DFT results

Q: What does HSE give for BiIn2P [P-4m2] (remark: doubtful: it includes the strain energy of another functional's geometry)?
A: The excess enthalpy over a mechanical mixture of F-43m InP and F-43m InBi is 86.80 meV atom⁻¹.